First-principles data

Within LAK on r2SCAN geometries, a Zn atom (bonded to 4 O; 3.53 Å from the defect) at interstitial H (charge -1; as H on metal; nearest metals Zn at 1.6 Å, Ga at 1.7 Å, Zn at 3.0 Å, Zn at 3.2 Å and Ga at 3.3 Å) in InGaZnO₄ with an amorphous structure (remark: such values missed their lab check; a learned potential made the glass; usually not the lowest form at this charge) is found to have a QCC C_Q for Zn-67 of 35.3 MHz.